DFT results

At the HSE06 level, As on Si's site next to F on C's site in 4H-SiC (P63mc) (in its lowest form at each charge) (remark: not checked against measurements) shows a relaxation volume in charge state 0 of 8.8 Å^3, a biaxial strain coefficient of the formation energy, (001) plane, tensile strain positive, charge state q = 0 of -40 meV/%, a strain derivative of the defect formation energy for uniaxial stress along [100] (tensile strain positive), charge state 0, minimum over defect orientations of -93 meV/% and a rate of change of the formation energy with uniaxial-stress tensile strain along [100], q = 0, highest value over orientations of 121 meV/%.
According to r2SCAN, interstitial O in monoclinic hafnia (P21/c) (in its lowest form at each charge) (remark: not checked against measurements) has a relaxation volume in charge state 0 of 3.2 Å^3, a biaxial strain coefficient of the formation energy, (001) plane, tensile strain positive, charge state q = 0 of -31 meV/% and a dE_f/dε (uniaxial stress ∥ [100], tensile ε > 0, q = 0) of 2 meV/%.